Within r2SCAN+rVV10, HfSn2GeO8 [Pmmm] is found to have a formation energy of -2.34 eV atom⁻¹.

Bi₃InS₆ [R3m] was studied in vdW-DF-cx (remark: doubtful: it includes the strain energy of another functional's geometry), where its formation energy equals -0.51 eV atom⁻¹.

Within PBEsol, NbWB₂ [Amm2] is found to have a formation energy of -0.66 eV atom⁻¹.

HgZnSe₂ [Pmc2₁] was studied in PBEsol, where its formation energy equals -0.42 eV atom⁻¹.

LiAgIn2Se2S2 [C2] was studied in LAK (remark: doubtful: it includes the strain energy of another functional's geometry), where its formation energy equals -0.91 eV atom⁻¹.

Within PBEsol, Na2HfAs2 [P-3m1] is found to have a formation energy of -0.55 eV atom⁻¹.

MgSrPdAg [R3m] was studied in r2SCAN+D3(BJ), where its formation energy equals -0.41 eV atom⁻¹.

Within LAK, Ag₂HgSnSe₂Te₂ [Fmm2] (remark: doubtful: it includes the strain energy of another functional's geometry) is found to have a formation energy of -0.20 eV atom⁻¹.

CuAu₂AsS₄ [I4̄2m] was studied in r2SCAN, where its formation energy equals -0.03 eV atom⁻¹.

Within PET-OMat-S+D3(BJ) (machine-learned potential), Cs2KInI4 [P2/m] is found to have a formation energy of -1.49 eV atom⁻¹.

Nb₂VAlN₂ [Imm2] was studied in HSE06 (remark: doubtful: it includes the strain energy of another functional's geometry), where its formation energy equals -0.70 eV atom⁻¹.

Within SevenNet-l3i5 (machine-learned potential), MgIn₂HfO₆ [R3] is found to have a formation energy of -2.35 eV atom⁻¹.

Within optB88-vdW, In₇N₂P₅ [R3m] (remark: doubtful: it includes the strain energy of another functional's geometry) is found to have a formation energy of -0.04 eV atom⁻¹.

Within PBEsol, Pt₂AgGa [P4/mmm] is found to have a formation energy of -0.40 eV atom⁻¹.

In₃Sc₂Au₂Zn [P4̄m2] was studied in BLYP (remark: doubtful: it includes the strain energy of another functional's geometry), where its formation energy equals -0.31 eV atom⁻¹.

Within SevenNet-0 (machine-learned potential), CuAu2Zn3 [P4/mmm] is found to have a formation energy of -0.18 eV atom⁻¹.

Measurements on BaSiF6 (R-3m) find a formation enthalpy of -2894 kJ/mol (298 K). Within r2SCAN+D4, BaSiF₆ (barium fluosilicate) [Fm3̄m] is found to have a formation energy of -3.77 eV atom⁻¹.

Within AM05, Mg₂Cd₂HgTe₅ [R3m] is found to have a formation energy of -0.50 eV atom⁻¹.

CdSnTe2 [R-3m] was studied in rSCAN, where its formation energy equals -0.31 eV atom⁻¹.

AlGa₅N₃P₃ [Cm] was studied in rVV10, where its formation energy equals -0.29 eV atom⁻¹.

Within LDA, HfZrCu [P4/mmm] is found to have a formation energy of -0.15 eV atom⁻¹.

Within HSE06, Ti₃C₂ [P3̄m1] is found to have a formation energy of -0.89 eV atom⁻¹.

La₃PdAl₃Si₂ [P6̄2m] was studied in PET-OMat-S (machine-learned potential), where its formation energy equals -0.71 eV atom⁻¹.

MgSc₃Co₂ [P4/mmm] was studied in PBEsol, where its formation energy equals -0.27 eV atom⁻¹.